DFT results

Crystal; Symmetry; System; Method; Typical dNN(Ag–Ag) [Å]; Typical interatomic distance from silver to the closest copper atom [Å]; Typical interatomic distance from silver to the closest aluminum atom [Å]; Typical dNN(Cu–Cu) [Å]; Typical interatomic distance from copper to the closest aluminum atom [Å]; Typical dNN(Al–Al) [Å]
tetragonal Cu-Al compound CuAl2; I4/mcm; random substitution of aluminum by silver, Al-site fraction 4%, overall site fraction 2.9/100; DFT-PBEsol; 4.91; 2.67; 2.67; 2.39; 2.54; 2.71